Within LAK on r2SCAN geometries, an O atom (neighbours Ga at 1.90 Å (which has 3 O), Zn at 1.98 Å (4 O), Zn at 2.02 Å (4 O), In at 2.15 Å (5 O); 2.28 Å from the defect) at an O vacancy (charge +1; the missing O was bonded to 1 In and 2 Ga; nearest metals Ga at 1.5 Å, Ga at 1.7 Å, In at 2.4 Å, In at 3.4 Å and In at 3.7 Å) in amorphous phase of InGaZnO₄ (270 K/ps quench) (remark: not checked against measurements; a learned potential made the glass; this form is never the stable one in HSE06) is found to have an isotropic ¹⁷O hyperfine coupling of -55.9 MHz, a principal ¹⁷O hyperfine value (smallest in size) of -42.7 MHz, a principal ¹⁷O hyperfine value (middle in size) of -42.9 MHz and a principal ¹⁷O hyperfine value (largest in size) of -82.0 MHz.